Simulation summary

* post-perovskite CaSnO3: r²SCAN's bands and phonons, by Fröhlich's formula Fröhlich polaron coupling constant for the carrier type with stronger coupling, using phonons from r2SCAN 5.5
* MgSn(BO3)2 in R-3: r²SCAN's bands and phonons, by Fröhlich's formula Fröhlich polaron coupling constant for the carrier type with stronger coupling, using phonons from r2SCAN 5.2
* PbZrO4 in Cmmm: r²SCAN's bands and phonons, by Fröhlich's formula Fröhlich polaron coupling constant for the carrier type with stronger coupling, using phonons from r2SCAN 2.9
* zinc-blende LiF in F-43m: r²SCAN's bands and phonons, by Fröhlich's formula Fröhlich polaron coupling constant for the carrier type with stronger coupling, using phonons from r2SCAN 7.9
* MgAs2 in I4_122: r²SCAN's bands and phonons, by Fröhlich's formula Fröhlich polaron coupling constant for the carrier type with stronger coupling, using phonons from r2SCAN 0.4
* Bi2Si3O9 in P6_3/m: r²SCAN's bands and phonons, by Fröhlich's formula Fröhlich polaron coupling constant for the carrier type with stronger coupling, using phonons from r2SCAN 4.1
* zircon-type CaCrO4: r²SCAN's bands and phonons, by Fröhlich's formula Fröhlich polaron coupling constant for the carrier type with stronger coupling, using phonons from r2SCAN 6.0
* Ga2SiTe in I-42d: r²SCAN's bands and phonons, by Fröhlich's formula Fröhlich polaron coupling constant for the carrier type with stronger coupling, using phonons from r2SCAN 0.2
* ZnAlAsSe in R3m: r²SCAN's bands and phonons, by Fröhlich's formula Fröhlich polaron coupling constant for the carrier type with stronger coupling, using phonons from r2SCAN 0.5